Simulation summary

alpha-aluminum oxide [R$\bar{3}$c, no. 167], $\mathrm{P_{Al}}$ defect, charge +1, spin 1/2, about C3 symmetry, nucleus: O with 1 P at 1.64 Å and 3 Al at 1.94 to 2.16 Å, 1.64 Å from the atom with the most spin, mean of 3 alike by hybrid DFT (HSE06) (remark: this charge is never the stable one) -> N$_{p}$↑ − N$_{p}$↓ in the atom's PAW sphere 0.039 electrons
HfO2 [Pca21], interstitial O, charge +1, spin 1/2, about C1 symmetry, nucleus: O with 3 Hf at 2.06 to 2.15 Å, 2.55 Å from the atom with the most spin by hybrid DFT (HSE06) (remark: this charge is never the stable one; the electron may be partly the host's own) -> N$_{p}$↑ − N$_{p}$↓ in the atom's PAW sphere 0.032 electrons
alpha-quartz SiO2 [P3221], C on O's site next to Mg on Si's site, charge 0, spin 1, about C1 symmetry, nucleus: O with 2 Si at 1.61 to 1.62 Å, 2.84 Å from the atom with the most spin by hybrid DFT (HSE06) (remark: the ground state is unsure) -> N$_{p}$↑ − N$_{p}$↓ in the atom's PAW sphere 0.029 electrons
beta-silicon nitride [P6$_{3}$/m, no. 176], $\mathrm{Al_{Si}}$-$\mathrm{Va_{N}}$, charge +1, spin 1/2, on the N site with 3 Si at a mean 1.73 Å, about Cs symmetry, nucleus: N with 3 Si at 1.69 to 1.76 Å, 1.69 Å from the atom with the most spin, mean of 2 alike, the lower in isotropic coupling's size of 2 such by hybrid DFT (HSE06) (remark: this charge is never the stable one) -> N$_{p}$↑ − N$_{p}$↓ in the atom's PAW sphere 0.017 electrons